Computed values

Ag3OsBr2Cl6 (space group C2/m), 189Os Mössbauer spectrum by r2SCAN+rVV10 -> quadrupole coupling (Os) -8.07 mm/s, field gradient Vzz (Os) -11.3 ×10²¹ V/m², field gradient's asymmetry (Os) 0.20